Simulation summary

| crystal | symmetry | system | theory | remark | result |
|---|---|---|---|---|---|
| As2 O6 Pb1 | P3̄1m | point defect V_Pb | r2SCAN with HSE06 band edges | - | unpaired electrons (charge -1) 1; unpaired electrons (charge -2) 0.00 |
| film of chalcopyrite ZnSnSb₂(100) on chalcopyrite CuInTe₂(001), fit 2 | - | - | r2SCAN+rVV10 | not checked against measurements | valence offset (film less substrate) -0.11 eV; conduction offset (film less substrate) -0.34 eV |
| As2 Ga1 In1 | I4̄2d | point defect Ni_Ga | HSE06 | - | transition level above valence band (0/-1) 0.24 eV; transition level below conduction band (0/-1) 0.62 eV |
| Ge1 Te1 Zr1 | P4/nmm | electrons in the conduction band | HSE06+SOC | - | Seebeck coefficient at 300 K (doping 1e+18 per cm³) 1 μV/K; Seebeck coefficient at 300 K (doping 1e+19 per cm³) 1 μV/K; Seebeck coefficient at 300 K (doping 1e+20 per cm³) 1 μV/K |